trigonal ordered Al0.5Ga0.5N (11-20) surface (P3m1), thickness t = 6.3 Å / GGA-PBEsol / electron affinity 3.65 eV
orthorhombic Mg2CdS2Se (010) surface (Cmc2_1), thickness t = 7.1 Å / DFT-LDA / electron affinity 4.04 eV
Hf3N4 (C2/m), (001) surface, 10.8 Å film / GGA-PBEsol / electron affinity 3.70 eV
orthorhombic cadmium telluride (CdTe) (Pbca), (010) surface plane, thickness t = 18.4 Å / GGA-PBEsol / electron affinity 4.07 eV [measured: CdTe (zinc blende, F-43m): electron affinity 4.3 eV]
tetragonal cesium platinum hydride (Cs2PtH4) (P4_2/mnm), (100) surface plane, thickness t = 9.1 Å / HSE12s / electron affinity 1.05 eV
hexagonal calcium gold arsenide (CaAuAs) (P6_3mc), (11-20) surface plane, thickness t = 4.4 Å / DFT-LDA / electron affinity 3.92 eV
trigonal strontium copper selenide (SrCu2Se2) (P-3m1), (11-20) surface plane, thickness t = 8.2 Å / N12 / electron affinity 2.61 eV
trigonal Sr2CN2F2 (11-20) surface (P-3m1), thickness t = 10.0 Å / DFT-LDA / electron affinity 1.51 eV
orthorhombic magnesium lanthanum oxide (MgLa2O4) (Cmce), (110) surface plane, thickness t = 12.5 Å / DFT-LDA / electron affinity 1.80 eV
CdMn2Br6, S substituting for Br in a sheet, 1 in 24 / HSE / electron affinity 6.13 eV
Cs-Rb-Tl-Bi compound CsRbTlBi, (010)-oriented slab, approximately 9 Å thick, indexed in the ordered unit cell, with Na on the outermost Rb sites / r²SCAN / electron affinity 1.85 eV
ordered In0.5Ga0.5Te, ultrathin sheet / HSE (remark: doubtful) / electron affinity 3.84 eV
tetragonal Ti-Pd-Ga-Bi compound Ti2Pd2GaBi (110) surface (I-42d), thickness t = 4.3 Å / GGA-PBEsol / electron affinity 4.17 eV
hafnium tin selenide (Hf2SnSe6), ultrathin sheet / GGA-PBEsol / electron affinity 5.62 eV
tin platinum sulfide (SnPt3S8), neutral Pt on the S site (Pt_S) (site 1 of 4) in a sheet, calculated in a cell of 36 atoms / HSE03+SOC (remark: doubtful) / electron affinity 4.64 eV
BaMg2P2O8 (P-3), (10-11) surface, 8.0 Å film / r²SCAN / electron affinity 1.53 eV